Calculated properties

We ran ωB97M-V//r2SCAN+rVV10 on the reaction O-H* + Si2Cl6 → O-Si(SiCl3)Cl2* + HCl at a full inhibitor layer of (dimethylamino)trimethylsilane (bound by SiMe3(NMe2) + H* → SiC3H9* + C2H7N; 2.8 per nm²) on amorphous SiO2 with 4.1 OH per nm² (1.45 nm² cell) (remark: not checked against measurements; one patch of a glass that a learned potential made; the slab has a lower form) and found that its transition-state energy relative to the separated reactants is 1.75 eV, its barrier height measured from the adsorbed state is 2.35 eV, its shift of the transition-state energy by the inhibitor, inhibited less uninhibited surface, each at its best site is 1.73 eV, its final-state energy with products adsorbed, relative to reactants at infinite separation is 0.43 eV and its energy of the separated products relative to the separated reactants is 0.66 eV. We ran rev-vdW-DF2//r2SCAN+rVV10 on the reaction [S]* + SiH3(NiPr2) → NiPr2* + [S]SiH3 (SiH3(NiPr2) = (diisopropylamino)silane) at a full inhibitor layer of butanethiol (bound by BuSH → C4H9* + S* + ½ H2; 2.7 per nm²) on W (110), bare (A = 1.48 nm² per cell) (remark: not checked against measurements; from a constrained structure, not a true saddle) and found that its transition-state energy relative to the separated reactants is 2.97 eV and its barrier height measured from the adsorbed state is 4.15 eV. We ran r2SCAN+rVV10 on the reaction [C7H5O]* + Ru(tmm)(CO)3 → [C7H5O]Ru(tmm)(CO)2* + CO (Ru(tmm)(CO)3 = tricarbonyl(trimethylenemethane)ruthenium) at a full inhibitor layer of benzaldehyde (bound by benzaldehyde → C7H5O* + ½ H2; 2.5 per nm²), less one molecule per cell, on bare Ru(0001) (1.57 nm² cell) (remark: not checked against measurements) and found that its transition-state energy relative to the separated reactants is 0.93 eV, its barrier height measured from the adsorbed state is 1.74 eV, its final-state energy with products adsorbed, relative to reactants at infinite separation is -1.14 eV and its energy of the separated products relative to the separated reactants is 0.81 eV. We ran HSE06-D3(BJ)//r2SCAN+rVV10 on the reaction N-H* + Hf(NMe2)4 → N-Hf(NMe2)3* + HNMe2 (Hf(NMe2)4 = tetrakis(dimethylamido)hafnium) at a full inhibitor layer of benzotriazole (bound by benzotriazole + NH2* → C6H4N3* + NH3; 3.4 per nm²), less one molecule per cell, on amorphous Si3N4 with 4.3 NH2 and 4.3 NH per nm² (1.16 nm² cell) (remark: not checked against measurements; its edge-sharing tetrahedra may be unusually reactive; one patch of a glass that a learned potential made; the slab has a lower form) and found that its transition-state energy relative to the separated reactants is 0.55 eV, its barrier height measured from the adsorbed state is 1.65 eV, its shift of the transition-state energy by the inhibitor, inhibited less uninhibited surface, each at its best site is 1.48 eV, its final-state energy with products adsorbed, relative to reactants at infinite separation is 0.35 eV and its energy of the separated products relative to the separated reactants is -0.10 eV.